DFT results

crystal & system & functional & remark & result \\
\hline
a free-standing (111) film of 5 cation layers cut from rhombohedral (R3) HfO2 & indexed on a 5.1 × 5.1 × 5.1 Å cell, in-plane lattice relaxed, with areas as cut, bare, faces named by its polarization as cut & r2SCAN+rVV10 & not checked against measurements; the film left that phase as it relaxed, and what it became depends on the search & out-of-plane distance between metal-ion layers 1 and 2, numbered from the positively poled face 2.980 Å; out-of-plane distance between metal-ion layers 2 and 3, numbered from the positively poled face 2.992 Å; out-of-plane distance between metal-ion layers 3 and 4, numbered from the positively poled face 2.993 Å; out-of-plane distance between metal-ion layers 4 and 5, numbered from the positively poled face 2.980 Å \\
Pca2_1 ZrO$_{2}$ (010) slab in vacuum (6 cation layers) & clean (1×2) slab, [001] polar axis & r2SCAN+rVV10 & not checked against measurements & interlayer spacing between cation layers 1 and 2 (numbered from the surface with the higher vacuum level) 2.535 Å; interlayer spacing between cation layers 2 and 3 (numbered from the surface with the higher vacuum level) 2.597 Å; interlayer spacing between cation layers 3 and 4 (numbered from the surface with the higher vacuum level) 2.448 Å; interlayer spacing between cation layers 4 and 5 (numbered from the surface with the higher vacuum level) 2.704 Å; interlayer spacing between cation layers 5 and 6 (numbered from the surface with the higher vacuum level) 2.285 Å \\
a free-standing (-111) film of 5 cation layers cut from monoclinic (P21/c) Hf0.5Zr0.5O2 & Hf and Zr in alternate planes, in-plane lattice relaxed, with areas as cut, bare & r2SCAN+rVV10 & not checked against measurements & vertical distance from cation layer 1 to cation layer 2, counted from the surface and averaged over the upper and lower faces 3.179 Å; vertical distance from cation layer 2 to cation layer 3, counted from the surface and averaged over the upper and lower faces 3.171 Å \\